Simulation summary

crystal	symmetry	system	method	remark	result
ordered Hf0.5Zr0.5O2	P21	Ag on the Zr site (Ag(Zr)), atomically ordered alloy	DD-RSH-CAM	-	r_min(Ag–O), charge state q = +1 1.98 Å; Δr(Ag) from the lattice site, q = +1 0.25 Å; r_min(Ag–O), charge state q = -1 2.11 Å; Δr(Ag) from the lattice site, q = -1 0.23 Å; r_min(Ag–O), charge state q = -2 2.09 Å; Δr(Ag) from the lattice site, q = -2 0.18 Å
o-HfO2	Pca21	O–O defect pair (O(i)–O(i)), charge +1, spin 1/2, about C1 symmetry, nucleus: O with 3 Hf at 2.04 to 2.18 Å, 2.44 Å from the atom with the most spin	PBEsol on HSE06 geometries	this charge is never the stable one; the electron may be partly the host's own	¹⁷O isotropic hyperfine coupling constant -4.55 MHz; ¹⁷O dipolar hyperfine coupling T (A∥ = a_iso + 2T) -11.8 MHz; e²qQ/h for ¹⁷O 1.05 MHz; N↑ − N↓ in the atom's Voronoi cell 0.075 electrons
elementary step cyclo[CH2CH2CH2CH2CH2]* → cyclo[CH2CH2CH2CH2CH]* + H* on ScSi(010) (Sc/Si termination, lattice parameters c < a < b)	-	-	r²SCAN+rVV10//rev-vdW-DF2	the same calculation in rev-vdW-DF2 missed its lab check	intrinsic activation energy of the surface step, from the adsorbed reactant 1.13 eV; ETS − E(gas-phase reactant) 0.52 eV
Al diffusion along the Σ3 (110) twist grain boundary in bcc Mo	-	-	GGA-PBEsol	the same calculation in r2SCAN missed its lab check	Q = E_f + Em along [1-12] (E_f = 0 if no defect must form) 3.68 eV; Q = E_f + Em along [1-1-1] (E_f = 0 if no defect must form) 3.48 eV; activation energy difference relative to bulk diffusion, along the easiest direction -0.79 eV; Qgb,min − Q_bulk + E_seg -0.74 eV
cubic Y2O3	Ia-3	Si on the Y site (Si(Y)), charge 0, spin 1/2, on the Y site with 6 O at a mean 2.28 Å, about C1 symmetry, nucleus: Si with 4 O at 1.66 to 1.69 Å, part of the defect, 3.77 Å from the atom with the most spin	DD-PBE0 on HSE06 geometries	this charge is never the stable one; the isotropic part lacks core polarization	A_iso(²⁹Si) -23.2 MHz; silicon-29 dipolar hyperfine coupling constant (A∥ − A_iso)/2 -0.79 MHz
amorphous InGaZnO_x (In/Ga/Zn molar ratio 1/4/1)	-	Zn atom (neighbours O at 1.84, 1.85 and 1.98 Å; nearest metal In at 3.07 Å; 3.83 Å from the defect) at an O vacancy (charge +2; the missing O was bonded to 1 In and 2 Ga; nearest metals Ga at 2.1 Å, In at 2.1 Å, Ga at 2.6 Å, Ga at 3.0 Å and In at 3.5 Å)	r²SCAN	not checked against measurements; a learned potential made the glass; without the cell's charged background, about 0.2 eV higher per unit of positive charge; with the core hole its sign may differ	initial-state ΔBE(Zn 1s) vs. the Zn mean in the defect-free film 0.78 eV; initial-state ΔBE(Zn 1s) vs. the same atom without the defect 0.69 eV
4-atom Zn cluster on the bare RuO2(110) surface	-	without surface reaction	r²SCAN+rVV10	this method missed its lab check; the slab's magnetism may be an artefact	energy of the heaped or upright form relative to the flat-lying form 1.60 eV
C-type Sc2O3	-	vanadium on the Sc site, 24d site, 6-fold O coordination, mean distance 2.12 Å	HSE	this method missed its lab check on levels	photoluminescence linewidth at room temperature for recombination of a conduction-band electron with the defect in charge state +1 0.76 eV
non-crystalline In-Ga oxide of metal composition In:Ga = 3:1	-	In atom (with a share of the trapped electrons; neighbours O at 2.04, 2.23, 2.25, 2.37 and 2.39 Å; nearest metal In at 2.87 Å; 1.96 Å from the defect) at an O vacancy (charge 0; the missing O was bonded to 3 In and 1 Ga; nearest metals In at 1.8 Å, In at 2.0 Å, Ga at 2.1 Å, In at 2.7 Å and Ga at 3.7 Å)	r²SCAN	a learned potential made the glass; it may ionize in a larger cell	number of s electrons gained within the atom's sphere on introducing the defect 0.08
amorphous InGaZnO_x (In/Ga/Zn molar ratio 1/3/2)	-	O atom (bonded to 1 In, 2 Ga and 1 Zn at 1.86 to 2.45 Å), quenched, defect-free, sample ID 8	LAK on r²SCAN geometries	such values missed their lab check; a learned potential made the glass; the sign means little, as η is near 1	C_Q(¹⁷O) 1.89 MHz
amorphous In-Ga oxide (In:Ga = 2:1)	-	O atom (bonded to 2 In and 2 Ga at 1.99 to 2.48 Å), defect-free, quenched sample 8	LAK on r²SCAN geometries	such values missed their lab check; a learned potential made the glass	C_Q(¹⁷O) 2.28 MHz
the aqueous cleavage of the Si-N bond of Si(NH2)2(OH)-NH2 (a cluster model of silicon nitride) by OH⁻ with N(CH3)4⁺	-	3 further explicit waters, etchant at 1 mol/L, its parts already together, associative path	ωB97M-V/SMD//B3LYP-D4	this method missed its lab check; the change with temperature is unreliable; ωB97M-V's Si-N barriers are far below those from measured etch rates	Gibbs free energy barrier at 80 °C (largest rise from the reactants or any preceding minimum) 71.8 kJ mol⁻¹; log10 k (Eyring, per bond, k in s⁻¹, 80 °C, 1 M preassociated etchant) 2.3
interstitial F near the interface of amorphous HfO2 on amorphous InGaZn4O7	-	4.6 Å into the amorphous HfO2 from interface 1, bonded to 2 Hf at charge +1, bonded to 3 Hf at charge -1	r²SCAN	one site in one model; shallow levels aren't counted; includes a wider rearrangement of the stack; its depth differs with its charge	equilibrium charge state for EF = E_VBM of a-InGaZn4O7 1 e; q at EF = E_CBM of amorphous InGaZn4O7 -1 e
wurtzite AlN	P63mc	Ga on Al's site next to a vacancy of N, net spin 0 μB at charge -1 and 1 μB at charge -2, in a metastable form at charge -1	DD-r²SCAN	-	mass-weighted structural difference ΔQ = (Σ mi ΔR_i²)^½ between charge states -1 and -2 2.50 amu^½ Å; maximum ionic displacement between the -1 and -2 charge states 0.21 Å
monoclinic ZrO2	P21/c	Ge–Ga defect pair (Ge(Zr)–Ga(Zr)), charge -1, atom: O with 1 Ge at 1.88 Å and 2 Zr at 2.20 to 2.22 Å, 1.9 Å from the defect	r²SCAN ΔSCF	such values missed their lab check	oxygen 1s core-electron binding energy minus its value at the same site in the defect-free lattice -0.26 eV; O 1s BE shift referenced to the mean over O sites in the pristine host -0.03 eV; initial-state component of the oxygen 1s XPS chemical shift, referenced to the same crystallographic site in the defect-free host -0.18 eV; screening contribution to the O 1s binding-energy shift with respect to the corresponding site in the pristine crystal -0.08 eV
diamond cubic Si	Fd-3m	Au on Si's site next to interstitial vanadium (V, which isn't a vacancy), charge 0, spin 1, about C3v symmetry, nucleus: Si with 3 Si at 2.34 to 2.41 Å, 1 Au at 2.44 Å and 1 V at 2.74 Å, 2.74 Å from the atom with the most spin, mean of 3 alike	DD-PBE0 on HSE06 geometries	-	N↑ − N↓ in the atom's Voronoi cell -0.026 electrons
gas-phase proton-transfer reaction Pt(NH2)F5 + NH3 → Pt(NH2)2F4 + HF	-	-	ωB97X-D3(BJ)	-	H-F distance (new bond, second product) 0.93 Å; Mayer bond order (MBO) of the newly formed H–F bond in the second product 0.97
amorphous InGaZnO_x (In/Ga/Zn molar ratio 4/1/1)	-	O atom (bonded to 3 In; 3.04 Å from the defect) at an O vacancy with one H 4.0 Å away (charge -1; as H on metal; the missing O was bonded to 4 In; the metals nearest to the vacant site are In at 1.7 Å, In at 1.9 Å, In at 2.0 Å, Zn at 3.7 Å and Ga at 3.8 Å)	HSE06 on r²SCAN geometries	such values missed their lab check; a learned potential made the glass; metals trap two of the electrons, and in HSE06 such forms are almost never as stable as charge +1	C_Q(¹⁷O) 5.94 MHz
non-crystalline In-Zn oxide of metal composition In:Zn = 1:3	-	Zn atom (bonded to 4 O; 3.89 Å from the defect) at an O vacancy (charge 0; the missing O was bonded to 3 In and 1 Zn; nearest metals In at 1.8 Å, In at 2.0 Å, Zn at 2.5 Å, In at 2.7 Å and In at 3.5 Å)	r²SCAN	such values missed their lab check; a learned potential made the glass; it may ionize in a larger cell	electric quadrupole interaction constant C_Q(⁶⁷Zn) 26.8 MHz; electric-field-gradient (EFG) asymmetry η 0.37
SiO2 on polar Al0.25Ga0.75N surfaces	-	Ga atom (bonded to 4 N at 1.95 to 1.97 Å; 3.5 Å from the defect's centre; 3.9 Å into the Al0.25Ga0.75N from the interface at the N face (000-1) of Al0.25Ga0.75N) at interstitial H (charge +1; 5.1 Å into the Al0.25Ga0.75N from the interface at the N face (000-1) of Al0.25Ga0.75N) in a stack	r²SCAN ΔSCF on HSE06 geometries	atoms' shifts narrowly missed their lab check; one small model of the interface	ΔBE (Ga 2p, same atom, with defect minus without) 0.30 eV
non-crystalline In-Zn oxide of metal composition In:Zn = 5:1	-	In atom (bonded to 6 O at 2.08 to 2.55 Å), quenched, defect-free, sample ID 4	LAK on r²SCAN geometries	such values missed their lab check, which had only other elements; a learned potential made the glass	indium-115 quadrupolar coupling C_Q -203 MHz
Hf0.5Zr0.5O2:Ag (Pca2₁, 6.25% cation-site substitution, 4.69% of O sites vacant for charge balance)	-	zero external stress, single Hf15Zr15Ag2O61 SQS cell, concerted ferroelectric switching by O migration across the cation layers via Pbcm	r²SCAN	the same calculation in r2SCAN+rVV10 missed its lab check; real films switch at far lower fields	forward intrinsic coercive field (maximum-slope estimate from the switching path) 22.3 MV/cm; intrinsic coercive field for backward switching, from the steepest slope of the energy path 17.3 MV/cm
the reaction CH3CH* + O* → CH2CH* + OH* on Rh(100)	-	-	harmonic transition-state theory on RPBE//rev-vdW-DF2	a lower path, on which other bonds change too, may exist	log10 of the forward rate constant in s⁻¹ at 200 °C, per site at unit coverages 1.5; log10 of the forward rate constant in s⁻¹ at 300 °C, per site at unit coverages 3.4; log10 of the forward rate constant in s⁻¹ at 400 °C, per site at unit coverages 4.7; common logarithm of the rate constant of the back reaction in s⁻¹ per site, at 300 °C and unit coverages 2.1
substitutional Sn on an Ga site with added H near the amorphous HfO2/amorphous InGa3Zn2O8 interface	-	1.2 Å from interface 1 on the amorphous InGa3Zn2O8 side	r²SCAN	one site in one model; includes a wider rearrangement of the stack; not checked against measurements	H binding energy relative to interstitial H 4.9 Å into a-InGa3Zn2O8, positive if bound, EF at the VBM of a-InGa3Zn2O8 0.03 eV; H binding energy relative to interstitial H 4.9 Å into a-InGa3Zn2O8, positive if bound, EF at midgap of a-InGa3Zn2O8 0.03 eV; binding energy relative to interstitial H 4.9 Å into amorphous InGa3Zn2O8, bound positive, Fermi level at the amorphous InGa3Zn2O8 conduction band edge 0.03 eV